Simulation summary

crystal; space group; case; lab value; method; remark; result
Mo; -; -; shear modulus 125.6 GPa (bcc, polycrystal, 293 K), Young's modulus 331 GPa (wire filament), C11 460 GPa (single crystal, 293 K, ultrasonic), C12 176 GPa (bcc); DFT-r2SCAN; -; "DOS near EF (about ±0.2 eV) 0.560 states/eV per atom; mean magnitude of the group velocity on the Fermi surface 8.274 10⁵ m/s; modulus of rigidity (Hill average) 122.5 GPa; isotropic Young's modulus in the Voigt–Reuss–Hill (VRH) scheme 319.7 GPa; elastic tensor component C11 488.1 GPa; elastic tensor component C12 165.3 GPa"
Si₅C₃Ge₂; Imm2; -; -; GFN1-xTB (tight binding); doubtful: it relaxed to a cell whose proportions differ from the given one's by over 8%; DOS near EF (about ±0.2 eV) 0.059 states/eV per atom
MgSnH₃; Cmcm; under 6 GPa pressure; -; DFT-PBEsol; -; DOS near EF (about ±0.2 eV) 0.166 states/eV per atom
TiS; P-6m2; -; -; LAK; doubtful; DOS near EF (about ±0.2 eV) 0.152 states/eV per atom